Computed values

According to DFT-r2SCAN, an O atom (bonded to 1 In, 2 Ga and 1 Zn; 2.76 Å from the defect) at an O vacancy (charge +2; the missing O was bonded to 2 In and 1 Zn; nearest metals Zn at 2.1 Å, In at 2.2 Å, In at 2.4 Å, Ga at 3.1 Å and Ga at 3.4 Å) in InGaZnO4 in the amorphous phase (remark: such values missed their lab check; a learned potential made the glass) has a quadrupole coupling C_Q of ¹⁷O of 2.21 MHz and a field-gradient asymmetry η of 0.49.